Calculated properties

## LaScPd6 (space group P4/mmm), Au substituting for Pd (next to 8 Pd and 4 Sc), 1 in 24
PBEsol results
remark: doubtful
substitutional energy: -0.3 eV

## In3Al4As5Sb2 (space group Cm), Cd substituting for In (site 2 of 3), 1 in 9
PBEsol results
substitutional energy: 0.7 eV

## Ge4SiC (space group I-4m2, No. 119), Sb_{Ge} (next to 2 C and 2 Ge), 1-in-20 replacement
r2SCAN results
substitutional energy: 0.8 eV

## Mo3VS4Se4 (space group Imm2, No. 44), W_{Mo} (next to 4 S and 2 Se), 1-in-6 replacement
rVV10 results
substitutional energy: 0.3 eV

## ε-gallium monoselenide, Bi_{Ga} (site 1 of 2), 1-in-16 replacement
r2SCAN results
remark: doubtful: it includes the strain energy of another functional's geometry
substitutional energy: 2.5 eV

## trirutile-type MgBi2O6, Pb_{Bi}, 1-in-8 replacement
r2SCAN results
substitutional energy: 1.7 eV

## fergusonite yttrium orthoniobate (space group C2/c, No. 15), Ga_{Nb}, 1-in-4 replacement
HSE06 results
substitutional energy: 8.1 eV

## L12 TaCo3 (space group Pm-3m), Na substituting for Ta, 1 in 8
r2SCAN results
remark: doubtful
substitutional energy: 5.0 eV

## MgHf5Ir6 (space group C2/m, No. 12), Ru_{Ir} (next to 6 Hf, 4 Ir and 2 Mg), 1-in-12 replacement
MACE-MPA-0 (machine-learned potential) results
substitutional energy: 0.3 eV

## LaRh2GaGe (space group I4mm), Zn substituting for Ga, 1 in 5
MACE-MPA-0 (machine-learned potential) results
substitutional energy: 0.7 eV

## D024 TiPt3 (space group P63/mmc), Mo substituting for Ti (site 1 of 2), 1 in 8
WC results
remark: doubtful: it includes the strain energy of another functional's geometry
substitutional energy: 2.7 eV

## A15 trichromium silicide, In_{Cr}, 1-in-24 replacement
PBEsol results
substitutional energy: 3.9 eV

## CrPt6Ga (space group P4/mmm, No. 123), Sn_{Ga}, 1-in-4 replacement
PBEsol results
substitutional energy: 0.4 eV

## ordered Mg0.625Zn0.375O (space group P2/m, No. 10), Ag_{Mg} (site 3 of 3), 1-in-10 replacement
r2SCAN results
substitutional energy: 6.8 eV

## TiAu2 (space group I4/mmm), Ag substituting for Au, 1 in 18
N12 results
remark: doubtful: it includes the strain energy of another functional's geometry
substitutional energy: 0.6 eV

## In2Ga4AsSb5 (space group P3m1), Se substituting for Sb (site 3 of 5), 1 in 15
HSE06 results
remark: doubtful: it includes the strain energy of another functional's geometry
substitutional energy: -0.2 eV

## rock-salt yttrium(III) nitride, La_{Y}, 1-in-27 replacement
PET-OMat-S (machine-learned potential) results
substitutional energy: 1.3 eV

## ScFe4Ga (space group F-43m, No. 216), Mn_{Fe}, 1-in-16 replacement
HSE06 results
remark: doubtful: it includes the strain energy of another functional's geometry
substitutional energy: 0.6 eV

## Cu2Sn (space group P4/nmm, No. 129), As_{Sn}, 1-in-8 replacement
r²SCAN+SOC results
remark: doubtful: it includes the strain energy of another functional's geometry
substitutional energy: 0.1 eV

## TaCoNiSi3 (space group R3m, No. 160), Mn_{Co}, 1-in-4 replacement
r²SCAN+rVV10 results
substitutional energy: 1.0 eV

## MgAg2GeO4 (space group I-4, No. 82), Ga_{Mg}, 1-in-4 replacement
MACE-MPA-0 (machine-learned potential) results
substitutional energy: 1.4 eV

## Au3Cu2Zn3 (space group P-62m, No. 189), Pd_{Au}, 1-in-9 replacement
PET-OMat-S (machine-learned potential) results
substitutional energy: -0.5 eV

## Au4Ag (space group C2/m), In substituting for Au, 1 in 24
PBEsol results
substitutional energy: -0.4 eV

## Ba4La3YTe8 (space group R-3m, No. 166), Ca_{Ba} (site 1 of 2), 1-in-8 replacement
mBEEF results
remark: doubtful: it includes the strain energy of another functional's geometry
substitutional energy: 0.9 eV